First-principles data

* Pd4Pt5Sc5Sn4Zn (I-4): r²SCAN net spin moment 0.00 Bohr magnetons per atom
* LiNiCuSi (F-43m): r²SCAN net spin moment 0.00 Bohr magnetons per atom
* O32PtSn7Sr16 (P2/m): r2SCANh net spin moment 0.00 Bohr magnetons per atom
* Al3As6In4LiTe2 (P-4m2): r2SCAN+rVV10 net spin moment 0.00 Bohr magnetons per atom
* Bi2GeS4 (R-3m): r2SCAN+rVV10 net spin moment 0.00 Bohr magnetons per atom
* AcSe3Y (Cmcm): r2SCAN+rVV10 net spin moment 0.00 Bohr magnetons per atom
* dimagnesium silicate (Cmc21): r²SCAN net spin moment 0.00 Bohr magnetons per atom
* TiAu12 (Im-3): r²SCAN net spin moment 0.00 Bohr magnetons per atom
* LiP3H2 (Pna21): r²SCAN net spin moment 0.00 Bohr magnetons per atom
* C2CeNZr2 (P4/nmm): r²SCAN (remark: the magnetic order is undecided) net spin moment 0.05 Bohr magnetons per atom
* γ-phosphorus(V) nitride: r²SCAN net spin moment 0.00 Bohr magnetons per atom
* B32Si5Ti20 (P-62m): r²SCAN net spin moment 0.00 Bohr magnetons per atom
* F4In2O2 (C2/m): r2SCAN+rVV10 net spin moment 0.00 Bohr magnetons per atom
* Al16AuGa8In7O48 (P2): HSE06 net spin moment 0.00 Bohr magnetons per atom
* Ca4N4Zr (C2/c): r2SCANh net spin moment 0.00 Bohr magnetons per atom
* Rb2Se2SiTe2Zn (P-421m): r2SCAN+rVV10 net spin moment 0.00 Bohr magnetons per atom
* IO5V (P2): r2SCAN+D4 net spin moment 0.00 Bohr magnetons per atom
* CaMg7ScSn (Cmcm): r²SCAN net spin moment 0.00 Bohr magnetons per atom
* Cs2ZnSnS4 (Fddd): r2SCAN+rVV10 net spin moment 0.00 Bohr magnetons per atom
* AsNaPtS2 (P21): r2SCAN+rVV10 net spin moment 0.00 Bohr magnetons per atom
* Mg5Ti2Nb2C3O6 (P-3m1): r2SCANh net spin moment 0.00 Bohr magnetons per atom
* In5Te2Zr2 (I4/mmm): r2SCAN+rVV10 net spin moment 0.00 Bohr magnetons per atom
* GaSe3Y4 (Pm-3m): r²SCAN net spin moment 0.00 Bohr magnetons per atom
* Be2MgS3 (Cc): HSE06 net spin moment 0.00 Bohr magnetons per atom